Crystal & Space group & Theory & Result \\
\hline
Dy2GeAt2 & R-3m & r2SCAN+rVV10 shifted to the HSE06 gap & long-wavelength index of refraction 3.41; optical permittivity ε_opt 11.6; index of refraction n for 589 nm light 2.74; birefringence in the long-wavelength limit 0.732; birefringence (λ = 589 nm) 0.841; threshold energy for direct absorption of 1 per micrometer 0.94 eV \\
α-ZnLi2GeS4 & - & r2SCAN shifted to the HSE06 gap & long-wavelength index of refraction 2.15; optical permittivity ε_opt 4.63; index of refraction n for 589 nm light 2.23; birefringence in the long-wavelength limit 0.019; birefringence (λ = 589 nm) 0.027; Abbe coefficient 21 \\